Crystal	Space group	Case	Method	Remark	Result
zinc-blende GaAs	F-43m	N on As's site, charge 0	DFT (r2SCAN)	such values missed their lab check; one k-point can split like atoms by about 0.3 eV	mean initial-state As 3d binding energy shift of 11 atoms at 3.9 Å from the defect centre, relative to the pristine crystal 0.00 eV
W(110) (clean surface)	-	bis(ethylbenzene)molybdenum adsorbed on a full inhibitor layer of pyridine (bound by pyridine → C5H4N* + ½ H2; 4.7 per nm²), less one molecule per cell,, 1.48 nm² cell	r2SCAN+rVV10	not checked against measurements; a structure isn't fully relaxed	molecular adsorption energy (negative if bound) -1.38 eV
amorphous InGaZnO4	-	In atom (bonded to 5 O; 3.30 Å from the defect) at an O vacancy holding one H (charge +1; as H on metal; the missing O was bonded to 1 Ga and 2 Zn; nearest metals Zn at 1.9 Å, Zn at 2.1 Å, Ga at 2.1 Å, Zn at 2.8 Å and In at 3.3 Å)	DFT (r2SCAN)	not checked against measurements; a learned potential made the glass; includes a lasting rearrangement of the glass; without the cell's charged background, about 0.2 eV higher per unit of positive charge; with the core hole its sign may differ	In 1s BE shift (initial state only) vs. mean In BE of the defect-free film 0.09 eV; In 1s binding energy shift in the initial-state approximation, relative to the same atom without the defect 0.17 eV
single Zn_Al defect 5.3 Å beneath the Al-terminated Al<sub>3</sub>Ta(110) surface	-	-	BEEF-vdW on rescaled rev-vdW-DF2 geometries	the same calculation in rev-vdW-DF2 missed its lab check on pure metals	Zn-for-Al substitution energy vs. solid zinc and aluminum 0.48 eV
reaction Ru(acac)2(CO)2(g) + 2 BH3(g) → Ru(s) + 2 BH2OC(CH3)(CHC(CH3)(O))(g) + 1/2 C2H4(g) + CO2(g)	-	acac: acetylacetonate	ωB97M-V with measured sublimation enthalpies	this method missed its lab check	enthalpy change of the reaction at 298 K -4.35 eV
TiSi2	Fddd	Re on Ti's site, with a the shortest axis and c the longest	DFT (r2SCAN)	not checked against measurements	relative formation energy of Re (most stable site = 0) under extreme Ti-rich conditions, at which a native defect forms at no energy cost 0.00 eV; relative formation energy of Re (most stable site = 0) under extreme Si-rich conditions, at which a native defect forms at no energy cost 0.00 eV; ΔE<sub>f</sub> relative to the most stable Re site (midpoint chemical potentials) 0.00 eV
aluminum nitride	-	mercury substituting for aluminum (HgAl), in its lowest form at each charge	hybrid DFT (HSE06)	not checked against measurements	(−1/0) defect level above the top of the valence band 1.23 eV; pressure coefficient of the (0/-1) transition level relative to the valence band maximum 4 meV/GPa; d(E<sub>C</sub> − E<sub>T</sub>)/dp, 0/-1 level 40 meV/GPa
gaseous Ir(thd)	-	name: (2,2,6,6-tetramethyl-3,5-heptanedionato)iridium	ωB97X-D3(BJ)	-	center-to-ligand Ir-O separation 1.913 Å; θ_O-Ir-O 101 deg
layered hexagonal (held flat) Ga0.75Sc0.25N with La on 12.5% of the cation sites	-	stress-free, one quasi-random Ga30Sc12La6N48 cell	r2SCAN+rVV10	-	N effective coordination number 3.6; average bond length l<sub>av</sub> of N 2.036 Å
a-In–Ga–Zn–O with cation ratio In:Ga:Zn = 1:1:2	-	Zn atom (neighbours O at 1.92, 2.00 and 2.06 Å; H at 1.65 Å; nearest metal Zn at 2.81 Å; 1.65 Å from the defect) at an O vacancy holding one H (charge +1; as H on metal; the missing O was bonded to 1 In and 2 Zn; nearest metals Zn at 1.8 Å, In at 2.0 Å, Zn at 2.8 Å, Zn at 2.9 Å and Zn at 3.0 Å)	DFT (r2SCAN)	not checked against measurements; a learned potential made the glass; without the cell's charged background, about 0.2 eV higher per unit of positive charge; with the core hole its sign may differ	Zn 1s BE shift (initial state only) vs. mean Zn BE of the defect-free film 0.87 eV; Zn 1s binding energy shift in the initial-state approximation, relative to the same atom without the defect 0.65 eV
unsupported (101) nanosheet comprising 3 cationic layers of t-HfO<sub>2</sub> (P42/nmc)	-	indexed on a 3.6 × 3.6 × 5.2 Å cell, with 4 H2O taken up on each face per 45 Å² cell	r2SCAN+rVV10	not checked against measurements; it may have no barrier to the lower form; sensitive to the arrangement of H; only metastable	absolute electrostatic potential energy difference between the vacuum regions on either side of the slab 0.00 eV; ionization energy shift with respect to the bare film (referenced to the bulk band edge, average of both faces) -1.96 eV
gas-phase dissociative ionization e⁻ + HfCp(NH2) → HfCp⁺ + NH2 + 2 e⁻	-	-	r2SCAN-D4//ωB97X-D3(BJ)	not checked against measurements; a ground state's spin is unsure	thermodynamic energy threshold E<sub>thr</sub> at 0 K 10.31 eV
isolated neutral Zr–Os atom pair	-	lowest electronic state found, head-on collision, by centre-of-mass energy	scalar-relativistic MP2	not checked against measurements; lacks spin-orbit coupling, which matters here	closest-approach distance at 100 eV 1.151 Å
monoclinic (P21/c) Hf0.5Zr0.5O2 with Er on 6.25% of the cation sites and compensating vacancies on 1.56% of the O sites	-	clamped to the polar phase's (111) plane at +2% biaxial strain, in its own lowest orientation, one quasi-random Hf15Zr15Er2O63 cell	r2SCAN+rVV10	-	mean Er charge state from Bader partitioning, positive for electron loss 2.20 e; mean Hf charge state from Bader partitioning, positive for electron loss 2.71 e; mean Zr charge state from Bader partitioning, positive for electron loss 2.67 e; mean O charge state from Bader partitioning, positive for electron loss -1.35 e
rearranged form of amorphous SiO2 with F	-	one impact of a neutral 15 eV Ar atom, incident along the normal, aimed at a point 0.1 Å from the highest Si atom, on a line that passes 0.89 Å from F 0.8 Å above the top and 0.10 Å from Si 0.4 Å below the top, slab at 0 K, at the moment of the greatest force on the projectile	PBEsol on r2SCAN geometries	not checked against measurements; one trajectory, not a mean; a learned potential made the glass	potential energy relative to the slab at rest and the projectile at infinity 4.26 eV
the CsCl-type NiAl(110) / 4 atomic planes of Mo2N (fcc metal with ordered N in half of its octahedral holes)(001) / CsCl-type NiAl(110) junction	-	listed from the bottom up, matched at 3:2:3 surface cells, strained by up to 3.2%, each crystal's close-packed rows turned from the last one's by 11° then 11°	DFT (r2SCAN)	an idealized interface	perpendicular distance from the topmost atomic plane of the lower NiAl to the lowest atomic plane of Mo<sub>2</sub>N 2.32 Å; min. Al-N interatomic distance, NiAl/Mo<sub>2</sub>N (bottom interface) 2.07 Å; min. Al-Mo interatomic distance, NiAl/Mo<sub>2</sub>N (bottom interface) 2.66 Å; min. Ni-N interatomic distance, NiAl/Mo<sub>2</sub>N (bottom interface) 3.26 Å; min. Ni-Mo interatomic distance, NiAl/Mo<sub>2</sub>N (bottom interface) 2.58 Å
the gas-phase ligand exchange Mo(CH2CHCH2)Cp(CO)2 + AlH3 → MoHCp(CO)2 + AlH2(CH2CHCH2)	-	-	transition-state theory with Eckart tunneling on ωB97M-V//ωB97X-D3(BJ)	not checked against measurements; one step's saddle wasn't found in DFT; the pair may be trapped as a complex	log10 of the high-pressure-limit rate constant (cm³ molecule⁻¹ s⁻¹) at 100 °C -23.7; log10 of the high-pressure-limit rate constant (cm³ molecule⁻¹ s⁻¹) at 200 °C -21.0; log10 of the high-pressure-limit rate constant (cm³ molecule⁻¹ s⁻¹) at 300 °C -19.6; log10 of the high-pressure-limit rate constant (cm³ molecule⁻¹ s⁻¹) at 400 °C -18.6
reaction Ta(N(CH3)2)4N* → Ta(N(CH3)2)3N* + N(CH3)2* on N-terminated ε-TaN(10-11)	-	-	r2SCAN+rVV10//rev-vdW-DF2	this method puts whole depositions too far uphill	ΔE<sub>r</sub> (each adsorbed species calculated separately) -1.77 eV
hexagonal SiC (4H, P6₃mc) with 3.0×10²¹ N atoms/cm³ occupying 6.25% of the Si positions	-	periodic array of neutral dopants, site beside 4 C (quasi-cubic), at the undoped r2SCAN lattice, site symmetry m, no spin-orbit coupling	LAK on r2SCAN geometries	not checked against measurements; another form is close in energy, and other methods may prefer it; the valence band edge is ill-defined	computed mean energy of the majority-spin N p level in the gap (above the valence band edge) 0.86 eV; computed bottom of the majority-spin N p level in the gap (above the valence band edge) 0.55 eV; computed top of the majority-spin N p level in the gap (above the valence band edge) 1.14 eV; majority-spin N p gap-state occupancy 100 %; share on N of the majority-spin N p level in the gap 33 %
H interstitial near the amorphous HfO<sub>2</sub>/amorphous SiO<sub>2</sub> interface	-	4.0 Å into the amorphous HfO2 from interface 2, bonded to 1 O at charge +1, bonded to 3 Hf at charge -1	HISS	one site in one model; a metastable level in HSE06; the H stays a proton, with its electrons on the stack's own atoms; not converged with the cell's size; the same calculation in HSE06 missed its lab check	trap energy E<sub>T</sub> − E<sub>V</sub> for the +1/0 transition, with respect to the a-HfO<sub>2</sub> valence band 5.64 eV
a-In–Ga–Zn–O with cation ratio In:Ga:Zn = 5:1:3	-	Zn atom (neighbours O at 1.93, 1.94 and 2.02 Å; H at 1.65 Å; nearest metal Zn at 2.99 Å; 1.65 Å from the defect) at an O vacancy holding one H (charge -1; as H on metal; the missing O was bonded to 1 Ga and 2 Zn; nearest metals Zn at 2.0 Å, Zn at 2.0 Å, Ga at 2.1 Å, In at 2.6 Å and Ga at 3.3 Å)	HSE06 on r2SCAN geometries	such values missed their lab check; a learned potential made the glass; metals trap two of the electrons, and in HSE06 such forms are almost never as stable as charge +1	C_Q (e²qQ/h) of ⁶⁷Zn -19.1 MHz; η<sub>Q</sub> 0.55
WSi2	I4/mmm	cleavage on the (103) plane, C11b structure, cut between atomic planes 2.00 Å apart, with W and Si outermost on both sides	PBEsol on rescaled r2SCAN geometries	not checked against measurements	ideal work of separation to form two surfaces relaxed with (1×1) periodicity 5.35 J/m2; unrelaxed work of separation (both surfaces combined) 5.66 J/m2; critical stress σ<sub>c</sub> for rigid cleavage, estimated at the r²SCAN peak-stress opening 46.4 GPa
ordered Sc<sub>0.125</sub>Al<sub>0.875</sub>N	No. 8	germanium substituting for scandium (GeSc), an ordered alloy, with the pure elements as reservoirs	rev-vdW-DF2 with HSE06 band edges	not checked against measurements	defect formation energy E^f for a mid-gap Fermi level 2.37 eV; thermodynamically stable charge state at E<sub>F</sub> = E<sub>VBM</sub> + E<sub>g</sub>/2 1 e
silicon	-	substitutional cobalt (CoSi), charge +1, no free-carrier scattering, 1e20 defects/cm³	PBEsol (partly with r2SCAN force constants) + T-matrix and Boltzmann transport	the same calculation in r2SCAN missed its lab check on dopants that give free carriers; from a small supercell, whose images affect the defect strongly; sensitive to a small gap between the defect's levels	average inverse relaxation time for phonon-defect scattering at 1 THz 0.24 ns⁻¹; average inverse relaxation time for phonon-defect scattering at 1.5 THz 1.3 ns⁻¹; average inverse relaxation time for phonon-defect scattering at 2 THz 5.4 ns⁻¹; average inverse relaxation time for phonon-defect scattering at 3 THz 160 ns⁻¹; average inverse relaxation time for phonon-defect scattering at 4 THz 86 ns⁻¹; average inverse relaxation time for phonon-defect scattering at 6 THz 100 ns⁻¹
polar Pca2₁ orthorhombic Hf<sub>0.5</sub>Zr<sub>0.5</sub>O<sub>2</sub>	-	clamped to the polar phase's (001) plane at +2% biaxial strain, in its own lowest orientation, one quasi-random Hf16Zr16O64 cell	HSE06 on r2SCAN+rVV10 geometries	not checked against measurements	highest occupied level relative to that of the polar Pca2_1 film, aligned at the anions -0.02 eV; ΔE<sub>CBM</sub> vs polar Pca21 film (anion alignment) -0.08 eV
yttrium dodecaboride	No. 225	r2SCAN structure	r2SCAN with spin–orbit coupling + Boltzmann transport with a constant mean free path	the same calculation in r2SCAN missed its lab check	ordinary R<sub>H</sub> at 295 K (low-field limit, negative if electron-like) -4.75 ×10⁻¹⁰ m³/C
aqueous conversion of [Cu(C3H4N2)(OH)(H2O)3]⁺ (square pyramidal, doublet, ligand bound by 1 ring N, protonated at ring N) to [Cu(C3H4N2)(OH)(H2O)4]⁺ (octahedral, doublet, ligand bound by 1 ring N, protonated at ring N)	-	balanced by liquid water; ligand, in any protonation state: pyrazole	ωB97M-V/SMD//B3LYP-D4 with no outer waters	not checked against measurements	ΔG⦵ at 25 °C 6.6 kJ/mol
interstitial O in amorphous In-Ga-Zn oxide (In:Ga:Zn = 3:1:1)	-	at a site where it rests at charge 0 as a peroxide ion, with O bonded to In at 2.19 Å, In at 2.24 Å, and O bonded to Zn at 2.05 Å, In at 2.21 Å, In at 2.22 Å	DD-PBE0	a learned potential made the glass; not checked against measurements, and a related check on crystals missed; one site in one model	(−2/0) defect level below the bottom of the conduction band 0.93 eV; (−2/0) defect level above the top of the valence band 2.07 eV
gas-phase reaction BiMe2(iBu) → BiMe2 + iBu	-	-	a collision-limit estimate on ωB97M-V//PBE0-D3(BJ)	not checked against measurements	log10 of an upper bound on the high-pressure rate constant in s⁻¹ at 200 °C -2.7; log10 of an upper bound on the high-pressure rate constant in s⁻¹ at 300 °C 1.2; log10 of an upper bound on the high-pressure rate constant in s⁻¹ at 400 °C 4.0
ferroelectric LiNbO3	R3c	B on Li's site	DD-RSH-CAM	a further charge may be stable	most positive stable charge state 2 e; lowest stable charge state q 0.00 e
HF attack with Si–N bond breaking at the Si(OH)<sub>2</sub>-NH site of a Si(OH)<sub>2</sub>NH(SiH<sub>2</sub>NH) ring cluster representing silicon nitride in aqueous medium	-	3 further explicit waters, etchant at 1 mol/L, direct path with no adduct	PBE0-D3(BJ)/SMD//B3LYP-D4	this method missed its lab check; the change with temperature is unreliable; ωB97M-V's Si-N barriers are far below those from measured etch rates	log10 of the Eyring rate constant per bond (s⁻¹) at 80 °C and 1 M etchant 4.3
C2* decomposition to 2 C* over CoSi<sub>2</sub>(110) with mixed Co–Si termination	-	-	rev-vdW-DF2	the surface itself rearranges	carbon–carbon distance in the transition structure (bond being broken) 2.17 Å; imaginary frequency of the transition state (magnitude, rigid slab) 47 cm^-1; net adsorbate charge at the transition state from Bader analysis -3.24 e; ZPE correction to the forward barrier -0.06 eV